| Compound | Space group | Case | Functional | Remark | Result |
|---|---|---|---|---|---|
| diamond cubic Si | Fd-3m | Se on Si's site next to interstitial O, charge +1, spin 1/2, about Cs symmetry, nucleus: Si with 4 Si at 2.35 to 2.36 Å, 3.7 Å from the atom with the most spin, mean of 2 alike | hybrid DFT (HSE06) | probably depends on the cell's size; the isotropic part lacks core polarization | eigenvalue of A(²⁹Si) closest to zero -18.3 MHz; middle principal silicon-29 HFC value by magnitude -19.3 MHz; ²⁹Si principal hyperfine coupling constant of largest magnitude -21.6 MHz |
| low-density a-InGaZnO$_4$ (ρ = 5.53 g/cm³) | - | O atom (neighbours Ga at 1.81 Å (which has 4 O), Zn at 2.11 Å (4 O), In at 2.24 Å (4 O), In at 2.49 Å (5 O); 2.14 Å from the defect) at an O vacancy (charge +2; the missing O was bonded to 2 In and 1 Ga; nearest metals In at 2.2 Å, Ga at 2.3 Å, In at 2.4 Å, In at 3.3 Å and Ga at 3.6 Å), convolved with a 1 eV broadening function, energies calibrated on the observed peak of ZnO | r2SCAN with a full core hole | such values missed their lab check; a learned potential made the glass | O K-edge XAS peak position (5th of 5 peaks) 546.7 eV |
| ZrB$_2$ (zirconium boride) | P6/mmm, #191 | Cl$_{\mathrm{i}}$ center, ground-state configuration, Cl adjacent to 2 B | DFT (r2SCAN) | - | ħω_min of the three Cl normal modes (frozen host) 54 meV; Cl LVM energy (middle of 3 modes, fixed host) 64 meV; highest of the three localised-mode energies of chlorine (frozen host) 74 meV |
| N$_2$H$_4$(ad) → NH$_2$NH(ad) + H(ad) on EtCp/Rh(111) (EtCp precoverage 1.9 × 10¹⁴ cm⁻²) | - | cell cross-section 1.57 nm^2 | RPBE//rev-vdW-DF2 | any barrier to entering the layer is left out | energy of the activated complex relative to the reactant in the gas phase 0.52 eV |
| amorphous SiOₓ with x = 1.75 (modelled as Si40O70) | - | reaction Si-Si + H2 → Si-H + H-Si of one molecule with one Si-Si bond, at one 2.37 Å bond picked for a low transition state and for a low product, with the attacked Si bonded to 3 O and 1 Si, and the leaving Si to 3 O and 1 Si at angles of 107°, 110° and 112° to the bond | r2SCAN on r2SCAN+rVV10 geometries | barely checked against measurements; the glass is a bond-switching model; other bonds change too; probably about 0.2 eV too low, to judge by coupled cluster on molecules | reaction barrier measured from the free molecule and the empty glass 2.40 eV; E$_{act}$ with respect to the molecule's most favorable state next to the bond 2.42 eV |
| Ta2C | P-3m1 | dissolved Mg, rich limits set by the pure elements or spontaneous vacancies, ignoring other compounds | DFT (r2SCAN) | not checked against measurements | equilibrium E$_a$ for interstitial diffusion from the ground-state site, Ta-rich 8.24 eV; equilibrium E$_a$ for interstitial diffusion from the ground-state site, C-rich 9.34 eV |
| the reaction 3 Cu(P(CH3)3)Cp(g) + 3/2 [Al(CH3)2Cl]2(g) → Cu3Al(s) + Al(CH3)2Cp(g) + AlCl3(g) + 2 CpH(g) + 3 P(CH3)3(g) + 2 C2H4(g) + H2(g) | - | - | optB88-vdW//rev-vdW-DF2 | this method missed its lab check, putting depositions too far uphill | electronic contribution to the reaction energy 2.55 eV; Gibbs reaction energy at 200 °C, all gases at 1 bar each -1.19 eV; Gibbs reaction energy at 300 °C, all gases at 1 bar each -1.87 eV; Gibbs reaction energy at 400 °C, all gases at 1 bar each -2.54 eV |
| the gas-phase ligand exchange MoBr4 + BCl3 → MoBr3Cl + BBrCl2 | - | - | ωB97M-V on a saddle from the learned potential OrbMol-v2 | not checked against measurements; DFT didn't confirm this saddle | transition-state electronic energy relative to the separated reactants, triplet path, step 1 of 2 5.4 kJ mol⁻¹ |
| GeSe$_2$ (amorphous) | - | reaction Se-Se + HBr → Se-Br + H-Se of one molecule with one Se-Se bond, at one 2.34 Å bond picked as typical, with the attacked Se bonded to 1 Se and 1 Ge, and the leaving Se to 1 Se and 1 Ge at an angle of 102° to the bond, in the product | r2SCAN+rVV10 | a learned potential made the glass; the attacked bond doesn't fully break | distance between the attacked and leaving Se atoms 2.67 Å; distance of the molecule's bromine atom from the attacked selenium atom 2.49 Å; interatomic distance between the reacting molecule's Br and the migrating H 5.45 Å; Se(leaving)–H(transferred) distance 1.48 Å |
| the reaction Ru(CH2CHCHCH2)(PhEt)* → Ru(CH2CHCHCH2)* + PhEt* on Ru(0001) precovered with 7.5 NH per nm² | - | 1.59 nm² cell, PhEt: ethylbenzene | optB88-vdW//rev-vdW-DF2 | the same calculation in rev-vdW-DF2 missed its lab check on clean surfaces' barriers; the layer has a lower arrangement that the search missed; the saddle has no imaginary mode on a rigid slab | energy of the activated complex relative to the reactant in the gas phase -1.49 eV; transition-state energy relative to that on the clean surface, both referenced to the gas phase 1.66 eV |
| substitutional Zn on the W site in amorphous W$_4$N | - | arithmetic mean over sites | DFT (r2SCAN) | not checked against measurements; a learned potential made the glass | E$_{sub}$ (vs. bulk Zn and bulk W) 0.43 eV |
| 4H-SiC | P63mc | interstitial C next to interstitial O, 4H polytype, charge -2, C1 symmetry, local vibrational mode: the 2nd highest of 4 found about its light atoms | DFT (r2SCAN) | - | fraction of the mode's kinetic energy localized on the defect's C atom 0.38; modal kinetic energy fraction (one C at 1.47 Å from the defect C) 0.38; fraction of the mode's kinetic energy localized on the defect's O atom 0.06; fraction of the mode's kinetic energy on a Si atom 1.74 Å from the defect's C atom 0.06; angle of the mode eigenvector to the crystallographic c axis at the defect's carbon atom 50 deg |
| gaseous SnMeBr | - | name: bromo(methyl)tin | binary-encounter-Bethe (BEB) theory on Hartree-Fock orbitals with an ωB97M-V threshold | this method missed its lab check | peak total electron-impact ionisation cross-section 11.6 Å² |
| a-InGaZnO (In:Ga:Zn = 3:2:1) | - | O atom (bonded to 1 In and 2 Ga; 3.90 Å from the defect) at an O vacancy (charge +2; the missing O was bonded to 2 In, 1 Ga and 1 Zn; nearest metals In at 2.3 Å, In at 2.3 Å, Ga at 2.3 Å, Zn at 2.4 Å and Ga at 3.6 Å) | DFT (r2SCAN) | not checked against measurements; a learned potential made the glass; includes a lasting rearrangement of the glass; without the cell's charged background, about 0.2 eV higher per unit of positive charge; with the core hole its sign may differ | initial-state O 1s core-level shift (CLS) from the mean O binding energy in the defect-free film 0.22 eV; initial-state contribution to the O 1s binding energy shift, referenced to the same atom with no defect present 0.34 eV |
| bare Ta(100) | - | recoil ejection of Ta from the surface, kick along the outward normal to the Ta atom, which has 9 Ta-Ta bonds to the surface and is outermost, 0.87 nm² cell at 0 K, one trajectory after a recoil of 9.841 eV | r2SCAN molecular dynamics | - | vertical rise Δz of Ta at 16.53 fs 0.53 Å; vertical rise Δz of Ta at 35.06 fs 1.06 Å; vertical rise Δz of Ta at 52.64 fs 1.50 Å; vertical rise Δz of Ta at 77.42 fs 2.04 Å; vertical rise Δz of Ta at 107.81 fs 2.57 Å; vertical rise Δz of Ta at 143.53 fs 3.07 Å |
| a-InGaZnO (In:Ga:Zn = 1:4:1) | - | O atom (bonded to 1 In and 2 Ga; 3.35 Å from the defect) at interstitial H (charge -1; as H on metal; nearest metals Ga at 1.6 Å, Zn at 2.7 Å, Ga at 3.1 Å, Ga at 3.2 Å and Zn at 3.3 Å) | DFT (r2SCAN) | such values missed their lab check; a learned potential made the glass; usually not the lowest form at this charge | nuclear quadrupole coupling constant C_Q of ¹⁷O 4.39 MHz; electric field gradient asymmetry parameter 0.65 |
| bare Pnma-NiSi(010) (shortest cell edge along b) | - | C atom (bonded to 3 H and C; one of 2 alike) of intact adsorbed SiH3(NEt2), adsorbed at an areal density of 0.89/nm² | PBEsol ΔSCF on r2SCAN+rVV10 geometries | its lab check passed, but had no case like this; the thin slab distorts; the surface is metastable, as it has a lower form | C 1s binding energy (referenced to the Fermi level, calibrated to one measured line) 285.07 eV |
| wurtzite zinc monoxide | P6$_3$mc, #186 | Pd$_{\mathrm{Zn}}$ center, charge +1, spin 3/2, about C3v symmetry, nucleus: O with 3 Zn at 2.01 to 2.02 Å and 1 Pd at 2.03 Å, 2.03 Å from the atom with the most spin, mean of 3 alike | r2SCAN on HSE06 geometries | in a test radical the isotropic part was over 25% off the all-electron value | ¹⁷O isotropic hyperfine coupling constant -26.6 MHz; ¹⁷O anisotropic hfi parameter (A∥ − a)/2 -10.6 MHz |
| initially bare ZrN(100), after adsorbing 2.4 O per nm² | - | reaction 1/2 O2(g) → O(surface), 0.84 nm² cell | rev-vdW-DF2//r2SCAN+rVV10 | not checked against measurements; a rebuilt layer, which a real surface needn't reach | mean energy of reaction for building up this coverage from zero -3.35 eV; ΔE$_r$ averaged over the coverage interval starting at 1.2 nm⁻² and ending at this coverage -3.38 eV |
| β-Si3N4(0001) with 6.0 NH2 and 6.0 NH per nm² | - | reaction N-H* + Sn(tBu)(NMe2)3 → N-Sn(tBu)(NMe2)2* + HNMe2 (first ligand exchange), 1.50 nm² cell | r2SCAN+rVV10 | - | d(Sn–N) of the new bond in the product 2.04 Å |
| 6-atom iridium cluster supported on fluorinated α-Al$_2$O$_3$(0001) at a bridging fluorine coverage of 15.3 nm⁻² | - | best structure from the search, no reaction with the substrate | HSE06+D3(BJ)//r2SCAN+rVV10 | the same calculation in r2SCAN+rVV10 missed its lab check | island binding energy per atom with respect to well-separated adatoms (> 0 if bound) 3.23 eV; per-atom atomization energy of the supported cluster, to free atoms and the bare surface 3.58 eV; reaction energy for dissociation into adsorbed fragments of 4 and 2 atoms 5.32 eV |
| beryllium- and hafnium-codoped wurtzite GaN, with 25% and 25% of cation sites occupied, respectively | - | σ = 0, Ga$_{24}$Be$_{12}$Hf$_{12}$N$_{48}$ SQS (one configuration), homogeneous P reversal, wurtzite → h-BN-like → inverted wurtzite | r2SCAN+rVV10 | - | mean distance moved by the anions relative to the cations 1.046 Å; effective anion charge averaged over the switching path -2.93 e |
| HO$_2$⁻ (O-O intact) cleavage of the Ti-N bond of TiF$_3$-NH$_2$ in aqueous solution, a cluster model of the oxidised surface of Ti nitride | - | 1 M etchant, 3 more waters treated explicitly, bond from the metal to the incoming group forms first | PBE0-D3(BJ)/SMD//B3LYP-D4 | this method missed its lab check; the metal has fewer neighbors than in many solids, so may react far more easily than its film; the metal may hold too few waters; ωB97M-V's barriers on metals are below measured ones | overall free-energy barrier ΔG‡ (25 °C, largest climb from the reactants or any earlier minimum) 36.7 kJ mol⁻¹; log₁₀(k$_{TST}$/s⁻¹) per bond (25 °C, [etchant] = 1 M) 6.4 |
| RuSi | Pm-3m | dissolved Rh, rich limits set by the pure elements or spontaneous vacancies, ignoring other compounds | DFT (r2SCAN) | not checked against measurements | equilibrium E$_a$ for interstitial diffusion from the ground-state site, Ru-rich 8.30 eV; equilibrium E$_a$ for interstitial diffusion from the ground-state site, Si-rich 8.57 eV |